DFT results

| Crystal | System | Theory | Remark | Binding energy (positive if bound) relative to 2 separate atoms of interstitial H 1.8 Å into the amorphous Si3N4 (Fermi level at the VBM of GaN) [eV] | Binding energy (positive if bound) relative to 2 separate atoms of interstitial H 1.8 Å into the amorphous Si3N4 (Fermi level at mid-gap of GaN) [eV] |
|---|---|---|---|---|---|
| V_N–2H complex near the interface of Si$_3$N$_4$ on the polar GaN faces | 1.4 Å into the amorphous Si3N4 from interface 2, the N face, (000-1), of GaN against Si3N4 | HSE06 | one site in one model; the passivant doesn't stay bonded at the defect; not checked against measurements | -2.19 | -2.19 |